Computed values

unsupported 5-cation-layer ZrO2 (111) slab cleaved from the centrosymmetric orthorhombic Pbcn phase, reference cell for hkl: 5.0 × 5.6 × 5.2 Å, adsorbate loading per face: 1 HF per 48 Å² by LDA on r2SCAN+rVV10 geometries (remark: not checked against measurements; the Pbcn crystal isn't quite a minimum; it may have no barrier to the lower form; sensitive to the arrangement of H; only metastable) → absolute value of the vacuum-level discontinuity across the film 0.00 eV